- ScKSe2 (R3m): optB88-vdW formation energy from the elements -1.61 eV/atom
- P2Te3 (C2/m): r2SCAN+D3(BJ) formation energy from the elements 0.14 eV/atom
- AlB3Sb3As (Pm): r2SCAN+SOC formation energy from the elements 0.28 eV/atom
- ZrSi2C3 (P3m1): GGA-PBEsol formation energy from the elements -0.08 eV/atom
- NbMo4Pt2Rh (P-4m2): HSE formation energy from the elements -0.28 eV/atom
- CaOs2As2 (I4/mmm): MS-B86bl (remark: doubtful: it includes the strain energy of another functional's geometry) formation energy from the elements -0.27 eV/atom
- ReFe2In (Fm-3m): r²SCAN (remark: doubtful) formation energy from the elements 0.44 eV/atom
- CsRbCa2As2 (P4mm): MS0 formation energy from the elements -0.92 eV/atom
- Bi2OTe2 (Cmc21): revTPSS (remark: doubtful: it includes the strain energy of another functional's geometry) formation energy from the elements -0.49 eV/atom
- ZnAl5 (P-1): MACE-MPA-0 (machine-learned potential) (remark: doubtful) formation energy from the elements 0.01 eV/atom
- Zr3S2Se4 (P3m1): LDA formation energy from the elements -1.46 eV/atom
- SrTiF6 (R-3m): GGA-PBEsol formation energy from the elements -3.64 eV/atom